| formula | symmetry | case | functional | remark | result |
|---|---|---|---|---|---|
| zinc-blende AlAs | F-43m | Ni on Al's site, neutral, 3 unpaired electrons, 1e20 defects/cm³ | r2SCAN + T-matrix and Boltzmann transport | this method missed its lab check; leaves out scattering by the defect's spin or reorientation | average inverse phonon lifetime due to defects at 0.5 THz 0.0092 ns⁻¹; average inverse phonon lifetime due to defects at 1 THz 0.15 ns⁻¹; average inverse phonon lifetime due to defects at 1.5 THz 0.83 ns⁻¹; average inverse phonon lifetime due to defects at 2 THz 3.9 ns⁻¹; average inverse phonon lifetime due to defects at 3 THz 35 ns⁻¹; average inverse phonon lifetime due to defects at 4 THz 38 ns⁻¹ |
| 4H-SiC | - | Cl incorporated on the C sublattice (Cl_C), 4H polytype, hexagonal (h) C site, neutral, 1 unpaired electron, 1e20 defects/cm³ | PBEsol (partly with r2SCAN force constants) + T-matrix and Boltzmann transport | the same calculation in r2SCAN missed its lab check; leaves out scattering by the defect's spin or reorientation; from a small supercell, whose images affect the defect strongly | average inverse phonon lifetime due to defects at 2 THz 0.31 ns⁻¹; average inverse phonon lifetime due to defects at 3 THz 2.2 ns⁻¹; average inverse phonon lifetime due to defects at 4 THz 12 ns⁻¹; average inverse phonon lifetime due to defects at 6 THz 250 ns⁻¹; average inverse phonon lifetime due to defects at 8 THz 160 ns⁻¹; average inverse phonon lifetime due to defects at 12 THz 110 ns⁻¹ |